| crystal | system | functional | remark | change from spin-orbit coupling in the optical effective mass (undoped host with as many holes in rigid bands) [%] |
|---|---|---|---|---|
| heavily doped SiGe (F-43m) with 3.12% substitution of Ge by In ([In] = 7.3×10²⁰ cm⁻³) | atomically ordered alloy, neutral dopants on a regular lattice, r2SCAN cell of the dopant-free crystal | r2SCAN | the same calculation in HSE06 missed its lab check | 8 |
| InP (space group F-43m) doped with Be to 1.2×10²¹ cm⁻³ (6.25% substitution of In) | neutral dopants in a periodic supercell, undoped r2SCAN+rVV10 lattice parameters | r2SCAN | the same calculation in HSE06 missed its lab check | 4 |